Simulation summary

crystal; symmetry; system; theory; remark; result
Mg4SiGe; P4/mmm; neutral Mg-on-Si antisite, 24-atom cell, from the pure elements; PBEsol+D3(BJ); doubtful: it includes the strain energy of another functional's geometry; formation energy 2.15 eV
ordered In₀.₅Ga₀.₅P; Pmn2₁; (100) face, 6.0-Å-thick slab; PBEsol; -; surface energy 0.69 J/m2
In₂Al₃P₄As; R3m; (112̄0) face, 4.0-Å-thick slab; PBEsol; -; electron affinity 3.77 eV
HfZrTi₂O₈; Cm; -; PBE; doubtful: it includes the strain energy of another functional's geometry; energy of mixing from ZrTiO4 and HfTiO4 in the C2/m structure -0.183 meV/atom
hexagonal Ni₂P; -; (101̄0) face, 15.1-Å-thick slab; PBEsol; -; density of states within about 0.2 eV of the Fermi level 0.576 states/eV per atom
CdZn2STe2; Cm; neutral Te vacancy (next to 2 Cd and 2 Zn), 36-atom cell; HSE06@PBE; -; "computed widest gap near the Fermi level 1.790 eV; computed gap between filled and empty levels 1.790 eV"
monoclinic NaN₃; -; (100) face, 8.9-Å-thick slab; PBEsol; -; "mean distance to the nearest neighbour 1.496 Å; distance between the film's outermost nuclei 6.673 Å; shortest distance between two atoms 1.177 Å"
ordered Hf₀.₅Ti₀.₅Si₂; Amm2; -; PET-MAD-S 1.6 (machine-learned potential); -; formation energy -0.55 eV/atom